Q: What does r2SCAN meta-GGA give for the (110) face of GdIn3 in Pm-3m (terminated by 2 In over GdIn)?
A: The work function is 4.02 eV.

Task: estimate the r2SCAN meta-GGA result for the (110) face of FeSi-type MnSi (terminated by Si over MnSi).
Answer: outer atoms move out from slab middle (Si) 0.07 Å